Simulation summary

Calculations on an O atom (bonded to 2 Ga and 1 Zn; 3.02 Å from the defect) at an O vacancy (charge 0; the missing O was bonded to 2 In and 1 Ga; nearest metals Ga at 1.6 Å, In at 1.8 Å, In at 2.4 Å, Ga at 3.4 Å and In at 3.6 Å) in low-density amorphous InGaZnO4 (4.75 g/cm³) with HSE06 on r²SCAN geometries (remark: such values missed their lab check; a learned potential made the glass) yield a ¹⁷O quadrupolar coupling constant C_Q of 5.38 MHz.